DFT results

crystal & space group & system & theory & remark & result \\
\hline
C$_3$Ge$_5$ & P$\bar{4}$3m, cubic & +2% axial strain in the [001] direction & GFN1-xTB (tight binding) & - & strain energy 2.704 meV per atom; applied uniaxial stress (σ > 0 for tension) 2.891 GPa \\
BiNbSe$_4$ & - & isolated sheet, +1.5% in-plane uniaxial strain perpendicular to the shortest lattice vector & SevenNet-l3i5 (machine-learned potential) & - & strain energy 1.155 meV per atom; 2D uniaxial stress σ (positive in tension) 0.553 N/m \\
In$_6$SSe$_4$Te & - & isolated sheet, +3.2% in-plane uniaxial strain perpendicular to the shortest lattice vector & r²SCAN & - & strain energy 5.647 meV per atom; 2D uniaxial stress σ (positive in tension) 1.599 N/m \\
MgSnSiO5 & Amm2 & +2.4% uniaxial strain along [001] & PET-MAD-S 1.6 (machine-learned potential) & - & strain energy 4.138 meV per atom; applied uniaxial stress (σ > 0 for tension) 4.958 GPa \\
HfO$_8$Si$_2$W & Imm2, orthorhombic & under biaxial strain of +1% in the (001) plane & PBEsol & - & strain energy 2.434 meV per atom; ⟨σ$_∥$⟩ (tension positive) 4.314 GPa \\
AlGa$_2$N$_3$ & Cmc2$_1$, orthorhombic & +3.6% [010] uniaxial strain, lateral dimensions fixed & PET-OMat-S+D3(BJ) (machine-learned potential) & - & strain energy 15.15 meV per atom; applied uniaxial stress (σ > 0 for tension) 11.86 GPa \\
alpha-germanium telluride & R3m, rhombohedral & ε$_{biax}$ = -2.4% in the (10$\bar{1}$0) plane, all other strains zero & PBE & doubtful & strain energy 8.880 meV per atom \\
glaserite-type K3NaSe2O8 & P-3m1 & -3% uniaxial strain along [1-100] & r²SCAN & - & strain energy 2.605 meV per atom; applied uniaxial stress (σ > 0 for tension) -1.795 GPa \\